Simulation summary

[transition-state theory on r²SCAN+rVV10] pristine W(110), reaction HfCl4 → HfCl3* + Cl* at a full inhibitor layer of hexanethiol (bound by HexSH → C6H13S* + ½ H2; 6.1 per nm²), 1.48 nm² cell, gas at 10 Pa (remark: not checked against measurements; a higher saddle may lie on the way; from a constrained structure, not a true saddle; the inhibitors move aside, over an unknown barrier; the product can fall back, so it assumes a further step that takes 1 s; the top may be a constrained point on the way into the layer; with estimated vibrations): log10 of the net rate per site in s⁻¹, ignoring competing reactions (150 °C) = -27.1, log10 of the net rate per site in s⁻¹, ignoring competing reactions (250 °C) = -24.6, log10 of the net rate per site in s⁻¹, ignoring competing reactions (350 °C) = -22.9
[transition-state theory on r²SCAN+rVV10] OH-terminated amorphous TiO₂ (4.1 OH nm⁻²), reaction O-H* + Ru(tmm)(CO)3 → O-Ru(CO)3(tmm·H)* (Ru(tmm)(CO)3 = tricarbonyl(trimethylenemethane)ruthenium) at a full inhibitor layer of acetylacetone (enol) (bound by Hacac + OH* → C5H7O2* + H2O; 2.0 per nm²), 1.46 nm² cell, gas at 10 Pa (remark: not checked against measurements; from a constrained structure, not a true saddle; one patch of a glass that a learned potential made; the product can fall back, so it assumes a further step that takes 1 s; with estimated vibrations): log10 of the net rate per site in s⁻¹, ignoring competing reactions (150 °C) = -12.1, log10 of the net rate per site in s⁻¹, ignoring competing reactions (250 °C) = -12.4, log10 of the net rate per site in s⁻¹, ignoring competing reactions (350 °C) = -12.7